r²SCAN predicts that zirconium tin germanide (Zr8Sn3Ge) in #107 has a ΔHf of -0.57 eV atom⁻¹.
rMS-RPBEl predicts that MgZr2Sn in P4/mmm has a ΔHf of -0.35 eV atom⁻¹.
PBEsol predicts that MgK2GeCl6 in #148 has a ΔHf of -1.64 eV atom⁻¹.
LDA predicts that zirconium tin oxide (ZrSn7O16) in #1 (remark: doubtful: it includes the strain energy of another functional's geometry) has a ΔHf of -2.19 eV atom⁻¹.
WC predicts that yttrium scandium oxide (YSc3O6) in #148 (remark: doubtful: it includes the strain energy of another functional's geometry) has a ΔHf of -3.66 eV atom⁻¹.
SevenNet-l3i5 (machine-learned potential) gives the Ti-Nb-Zr-Zn compound TiNbZr4Zn6 in #139 (remark: doubtful: it relaxed to a cell whose proportions differ from the given one's by over 8%) a ΔHf of -0.22 eV atom⁻¹.
BLYP predicts that the Ca-Ga-Al compound Ca2Ga3Al in #8 (remark: doubtful: it includes the strain energy of another functional's geometry) has a ΔHf of -0.47 eV atom⁻¹.
SevenNet-l3i5 (machine-learned potential) gives indium yttrium gallium silicide (In2Y6Ga3Si) in #107 a ΔHf of -0.60 eV atom⁻¹.
r²SCAN predicts that AuV4C2S in #187 has a ΔHf of -0.68 eV atom⁻¹.
HSE06 predicts that Ta2W3Ti2 in R-3m has a ΔHf of 0.05 eV atom⁻¹.
optB86b-vdW gives titanium silicide (Ti3Si) in #223 a ΔHf of -0.47 eV atom⁻¹.
PBEsol gives InMgBr2Cl in #123 a ΔHf of -1.29 eV atom⁻¹.
optB88-vdW gives GeSSe in #9 a ΔHf of -0.33 eV atom⁻¹.
LDA predicts that Co3GaAl2 in P4/mmm has a ΔHf of -0.60 eV atom⁻¹.
PBEsol gives strontium bismuth scandium oxide (SrBi2Sc2O7) in #155 a ΔHf of -2.36 eV atom⁻¹.
r²SCAN predicts that Ga7As6Sb in #160 has a ΔHf of -0.41 eV atom⁻¹.